DFT results

When Ga_{Cd} (site 1 of 3) in Cd3 Se2 Te4 Zn3 in P3m1, trigonal (1 in 12) is calculated with MACE-MPA-0 (machine-learned potential), the ΔE_sub is 0.24 eV.